{"formula": "ordered Mg0.375Cd0.625Te", "sg": "Pm, monoclinic", "case": "bismuth on the tellurium site (site 4 of 8), 1 in 16", "xc": "MS0", "remark": "doubtful: it includes the strain energy of another functional's geometry", "energy of substitution [eV]": 2.41}
{"formula": "Al4Zr2C5", "sg": "R-3m, rhombohedral", "xc": "r²SCAN", "D(E) averaged from about 0.4 eV below to about 0.4 eV above E_F [states/eV per atom]": 0.138}
{"formula": "Rh3CuGa4(100) slab", "sg": "I4/mmm, tetragonal", "case": "10.1 Å film", "xc": "vdW-DF3-opt2", "calculated band gap [eV]": 0.00}
{"formula": "In4AlP2As3", "sg": "P1, triclinic", "xc": "HSE06", "calculated largest E_g near the Fermi energy [eV]": 1.104, "calculated highest occupied to lowest unoccupied eigenvalue gap [eV]": 1.104}